Computed values

When NaMg₂AlSeS₃ in Cm is calculated with HSE06 hybrid DFT, the minimum first-shell distance around Se is 2.379 Å and the longest Se–X distance (X = first-shell neighbor) is 2.809 Å.
When PbSnSe₂ in Amm2 is calculated with rVV10, the average volume per atom is 29.0 Å^3/atom.
We ran PET-OMat-S (machine-learned potential) on LuFeSi in P4/nmm and found that its arithmetic mean of the Voigt and Reuss shear moduli is 55.62 GPa, its E_VRH is 140.6 GPa, its ΔE relative to Pnma is -26.76 meV/atom, its Poisson's ratio (Voigt–Reuss–Hill average) is 0.264, its isotropic aggregate VP is 4.506 km s⁻¹ and its S-wave velocity of the polycrystalline material is 2.551 km s⁻¹.
We ran DFT (PBEsol) on Rh₄Co₄Hg₄Al₃Ga in P4̄3m (at 3 GPa) and found that its lattice parameter a is 6.073 Å, its density is 11.87 g/cm3, its average nearest-neighbor distance is 2.626 Å, its minimum first-shell distance around Rh is 2.628 Å, its longest Rh–X distance (X = first-shell neighbor) is 2.631 Å and its ΔV/V0 is -1.559 %.